α-cristobalite SiO2(101) at a coverage of 4.9 NH2 nm⁻², band of the N-H stretch of weakly hydrogen-bonded NH2 bonded to Hf and Si (one mode per cell) at the reacting site after the step N-H* + Hf(NEtMe)4 → N-Hf(NEtMe)3* + HNEtMe, simulation cell of 1.6 nm² / DFT-PBEsol (remark: not checked against measurements; one of several forms of this termination; the product may have lower forms; rough, from few k-points) / total in-plane IR intensity per cell (both components added): 510 km/mol
slab of Si(001) with an otherwise unterminated 2×1 surface, band of the antisymmetric Si-H stretch of SiH2 bonded to Ge and Si (one mode per cell) at the reacting site before the step SiH2* → SiH* + H* (bridging neighbouring atoms of two dimers in one row (Si and Ge)), simulation cell of 2.4 nm² / DFT-PBEsol (remark: not checked against measurements) / IR band intensity per simulation cell (electric field along the surface normal): 34 km/mol
AlN(10-10), with one NH2 on each top Al and one H on each top N, band of the umbrella of CH3 bonded to N (mixed with the antisymmetric deformation of CH3 bonded to N; 6 modes per cell) at the reacting site after the step N-H* + Hf(NMe2)4 → N-Hf(NMe2)3* + HNMe2, 0.9 nm² cell / r2SCAN+rVV10 (remark: not checked against measurements; noisy force constants; the product may have lower forms) / IR band intensity per simulation cell (electric field along the surface normal): 0.9 km/mol
amorphous Si3N4 with surface NH2 (4.3 nm⁻²) and NH (4.3 nm⁻²), band of the bend of NH bonded to two Si (the 2nd highest in wavenumber of 3 such; 3 modes per cell), simulation cell of 1.2 nm² / rev-vdW-DF2 (remark: not checked against measurements; one small patch, and a learned potential made the glass) / IR band intensity per simulation cell (electric field along the surface normal): 24 km/mol
hydroxylated monoclinic HfO2(-111) with terminal and bridging OH densities of 2.3 and 2.3 nm⁻² respectively, band of the bend of OH bonded to two Hf (the lower in wavenumber of 2 such; one mode per cell) at the reacting site after the step O-H* + SiMe2(NMe2)2 → O-SiMe2(NMe2)* + HNMe2, simulation cell of 1.3 nm² / DFT-PBEsol (remark: not checked against measurements; the product may have lower forms) / IR band intensity per simulation cell (electric field along the surface normal): 4.6 km/mol
α-Al2O3(0001) (hydroxylated, bridging OH: 15.3 nm⁻²), band of the bend of OH bonded to two Al (mixed with the bend of OH bonded to two Al and Hf; the lower in wavenumber of 2 such; one mode per cell) at the reacting site after the step O-H* + HfCl4 → O-HfCl3* + HCl, simulation cell of 1.4 nm² / rev-vdW-DF2 (remark: not checked against measurements; the product may have lower forms) / IR band intensity per simulation cell (electric field along the surface normal): 15 km/mol
bare Co(0001), band of the rock of CH3 bonded to C (mixed with the C-C stretch of CH3 bonded to C; one mode per cell) at the reacting site after the step EtSH → SEt* + H* (EtSH dissociates at a bond to H), 0.8 nm² cell / rev-vdW-DF2 (remark: not checked against measurements; the product may have lower forms) / IR band intensity per simulation cell (electric field along the surface normal): 4.9 km/mol